DFT results

## cadmium mercury zinc selenide CdHg₃Zn₂Se₆ (P3m1)
DFT (PBEsol) results
remark: doubtful
lattice contribution to the c-axis thermal conductivity at room temperature: 0.663 W m-1 K-1

## tin zirconium chloride SnZrCl₆ (R3̄)
PET-OMAD-S (machine-learned potential) results
E_form: -1.5 eV per atom

## RbKPdBr4 (Pmmm), at 6 GPa
hybrid DFT (HSE06) results
lattice parameter a: 4.002 angstrom
unit-cell edge length b: 6.963 angstrom
c-axis lattice parameter: 7.071 angstrom
mass per unit volume: 4.640 g/cm^3
mean NN distance: 2.642 angstrom
distance from potassium to the closest atom in its first coordination shell: 3.150 angstrom

## intermetallic RuAg (P3m1), lattice fixed to that of RuIr
DFT (PBEsol) results
D(E) averaged from about 0.2 eV below to about 0.2 eV above EF: 0.946 states/eV per atom
ħω_p (directional average): 5.668 eV
ab-plane unscreened plasma frequency: 6.340 eV
c-axis Drude plasma frequency: 4.001 eV
bulk resistivity × MFP, directional mean: 7.050 10⁻¹⁶ Ω m²
basal-plane ρλ: 5.597 10⁻¹⁶ Ω m²

## titanium aluminum silicide TiAl₂Si (I4̄m2), lattice fixed to that of ZrAl₂Si
DFT (PBEsol) results
remark: doubtful
ħω_p (directional average): 2.199 eV
c-axis Drude plasma frequency: 1.679 eV
bulk resistivity × MFP, directional mean: 34.77 10⁻¹⁶ Ω m²
bulk resistivity × MFP, c direction: 50.92 10⁻¹⁶ Ω m²

## intermetallic AgY₂Sc (P4/mmm)
DFT (PBEsol) results
bulk resistivity × MFP, directional mean: 12.88 10⁻¹⁶ Ω m²
basal-plane ρλ: 10.93 10⁻¹⁶ Ω m²
bulk resistivity × MFP, c direction: 20.02 10⁻¹⁶ Ω m²
Poisson's ratio (Voigt–Reuss–Hill average): 0.319
longitudinal acoustic velocity (polycrystalline average): 4.022 km s⁻¹
speed of sound (shear waves, polycrystal): 2.074 km s⁻¹

## LiLa₂AuO₂Se₂ (P4̄m2), +1.6% biaxial strain parallel to (001)
DFT (r2SCAN) results
E(ε) − E(0): 4.016 meV atom⁻¹
average in-plane stress (tensile positive): 2.032 GPa

## TaIrGe (P-6m2)
DFT (PBEsol) results
volume: 15 Å³ per atom